{"compound": "freestanding Hf0.5Zr0.5O2 membrane with (-101) faces and 8 cation layers, derived from the monoclinic P21/c polymorph", "system": "Hf and Zr in alternate planes, with 5 H2O taken up on each face per 35 Å² cell", "method": "one-shot HSE06 on r²SCAN+rVV10 orbitals and geometries", "remark": "not checked against measurements; some molecules are loosely bound and turn easily; sensitive to the arrangement of H; the k-mesh can miss a band edge", "electron affinity from the bulk CBM, averaged over both surfaces [eV]": 1.28}
{"compound": "adsorbed CHCHCCHC → adsorbed CHCHCCC + adsorbed H on η2-CuAl(001) with Al/Cu termination, lattice axes labelled so that b < c < a", "method": "harmonic transition-state theory on rev-vdW-DF2", "remark": "this method missed its lab check on barriers", "log₁₀ of the forward rate constant kf (s⁻¹) at 200 °C": -1.6, "log₁₀ of the forward rate constant kf (s⁻¹) at 300 °C": 1.0, "log₁₀ of the forward rate constant kf (s⁻¹) at 400 °C": 2.9, "300 °C reverse rate constant per site at unit coverages, log10(k/s⁻¹)": 3.3}
{"compound": "initially clean a-InGaZnO4 carrying 6.0 HF per square nanometre", "system": "recoil ejection of F from the surface, kick along the outward normal to the F atom, which has 1 F-Zn and 1 F-In bonds to the surface and lies 0.38 Å below the highest atom, 1.16 nm² cell at 0 K, one trajectory after a recoil of 6.129 eV", "method": "r²SCAN molecular dynamics", "remark": "the fragment may still share charge with the slab where its flight was stopped; a learned potential made the glass", "normal component of the F kinetic energy after 6.98 fs [eV]": 5.36, "normal component of the F kinetic energy after 14.68 fs [eV]": 4.15, "normal component of the F kinetic energy after 21.92 fs [eV]": 3.28, "normal component of the F kinetic energy after 30.92 fs [eV]": 2.55, "normal component of the F kinetic energy after 41.42 fs [eV]": 2.08, "normal component of the F kinetic energy after 53.42 fs [eV]": 1.78}
{"compound": "Sn segregant at the Σ3 (112)[1-10] STGB in bcc W", "system": "one solute atom per 0.74 nm²", "method": "RPBE", "remark": "only its sign in r2SCAN was checked against measurements", "Rice-Wang change in work of separation per solute atom, solute at its most stable site on either fracture surface (negative if embrittling) [eV]": -3.00}
{"compound": "interstitial H near the interface of Al2O3 on Al0.25Ga0.75N(0001)", "system": "0.9 Å into the Al0.25Ga0.75N from interface 2, the N face, (000-1), of Al0.25Ga0.75N against Al2O3, bonded to 1 N at charge +1, bonded to 2 Al at charge -1", "method": "HSE06", "remark": "one site in one model; its depth differs with its charge", "net magnetic moment (spin only) in charge state -1 [μ_B]": 0.00, "d_min of the H atom (bond to Al, q = -1) [Å]": 1.767, "net atomic charge on the H atom from IAO population analysis, charge state -1 [e]": -0.29}
{"compound": "amorphous Ga-Zn oxide (Ga:Zn = 1:2)", "system": "O atom (neighbours Zn at 1.95 Å (which has 3 O), Zn at 1.99 Å (4 O), Ga at 2.06 Å (5 O), Zn at 2.11 Å (5 O); 2.63 Å from the defect) at an O vacancy (charge +2; the missing O was bonded to 4 Zn; nearest metals Zn at 2.2 Å, Zn at 2.6 Å, Zn at 2.8 Å, Ga at 3.1 Å and Zn at 3.3 Å), 1 eV broadening, energy scale calibrated to ZnO's measured peak", "method": "r²SCAN with half a core hole", "remark": "such values missed their lab check; a learned potential made the glass; includes a lasting rearrangement of the glass", "X-ray absorption onset E_onset at the O K edge (0.25 Mb criterion) [eV]": 532.06, "centre of gravity of the oxygen K-edge X-ray absorption spectrum over 528–548 eV [eV]": 538.71, "O K-edge NEXAFS peak position (1st of 3) [eV]": 534.2, "O K-edge XAS peak position (peak 2 of 3) [eV]": 538.4, "energy of the 3rd of 3 peaks in the O K-edge XAS spectrum [eV]": 544.2}
{"compound": "α-cristobalite SiO2(101) with 4.9 single silanols per nm²", "system": "gain peak (mostly the symmetric C-H stretch of CH3 bonded to N) in the infrared difference spectrum (after less before, reacting groups only, field normal to the surface, 20 cm-1 line width) of the step O-Mo(NMe2)3* → O-MoH(NMe2)2* + MeN=CH2 (earlier: Mo(NMe2)4 binds at O-H and loses NMe2 as HNMe2), 1.6 nm² cell", "method": "r²SCAN+rVV10", "remark": "such values missed their lab check in r2SCAN+rVV10; the product may have lower forms", "harmonic frequency ω [1/cm]": 2982}
{"compound": "F-substituted monolayer MoS2 (2.9 F per nm² on S sites)", "system": "recoil ejection of MoF from the surface, kick along the outward normal to the group MoF as a whole with ligands that it shared with its neighbours, which has 3 Mo-S, 2 Mo-F and 1 F-Mo bonds to the surface and whose Mo lies 1.51 Å below the highest atom, 1.40 nm² cell at 0 K", "method": "r2SCAN", "remark": "on a coarse k-mesh that may miss the band edges", "calculated band-gap energy of the slab before the impulse is applied [eV]": 0.55}
{"compound": "the reaction TiCl4* + SiCl3* → TiCl3* + SiCl4* on Si/Ti-terminated Ti5Si3(0001)", "method": "harmonic transition-state theory on rev-vdW-DF2", "remark": "this method missed its lab check on barriers; the program warned about an electronic state; a much lower path may exist; only an estimate, as no saddle converged; further bonds break past the saddle", "log10 of the forward rate coefficient in s⁻¹ per surface site at 200 °C, for unit coverages of the reactants": -5.6, "log10 of the forward rate coefficient in s⁻¹ per surface site at 300 °C, for unit coverages of the reactants": -2.2, "log10 of the forward rate coefficient in s⁻¹ per surface site at 400 °C, for unit coverages of the reactants": 0.1, "300 °C reverse rate constant per site at unit coverages, log10(k/s⁻¹)": -1.4}
{"compound": "monoclinic HfO2", "space_group": "P21/c", "system": "Nb on Hf's site next to Si on Hf's site, charge 0, spin 1/2, about C1 symmetry, nucleus: Hf with 7 O at 2.06 to 2.24 Å, 3.42 Å from the atom with the most spin", "method": "r²SCAN on HSE06 geometries", "spin density integrated over the atom's Voronoi cell [electrons]": 0.007}
{"compound": "bare NiSi(010), in the setting Pnma, whose b is the shortest axis", "system": "N atom (bonded to C and W, and to Si of the surface) of intact adsorbed W(NtBu)2(NMe2)2, coverage 0.44 per nm²", "method": "RPBE ΔSCF on r²SCAN+rVV10 geometries", "remark": "not checked against measurements; the thin slab distorts; the surface is metastable, as it has a lower form; partly dissociated, with a bond stretched by over 18%", "core-level N 1s binding-energy shift (relative to N bonded to C and W in gaseous W(NtBu)2(NMe2)2, after adding the adsorbate-free surface's work function) [eV]": 0.01}
{"compound": "zinc-blende SiGe", "space_group": "F-43m", "system": "vacancy of Ge next to interstitial H, an ordered alloy, net spin 1 μB at charge 0 and 0 μB at charge -1", "method": "HSE06", "remark": "the same atoms are lower as another defect; the spin is unsure; other motions may carry the capture; from an extrapolated curve; such barriers missed their lab check, and real ones can be far lower", "Marcus electron-capture barrier, q = 0 [eV]": 0.10}